When a C atom (bonded to 2 O and C, and to O and La of the surface) of intact adsorbed acetic acid on bare hexagonal La2O3(0001) surface (adsorbed at a surface density of 0.83 × 10¹⁴ per cm²) is calculated with r2SCAN on r2SCAN+rVV10 geometries (remark: at best metastable, as a reacted form is lower; a little less sure, as it converged slowly), the Bader charge of C (with the core hole, counting its charge) is 0.40 e and the adsorbate's gain of Bader electrons with the core hole (which overstates the charge transfer) is 0.68.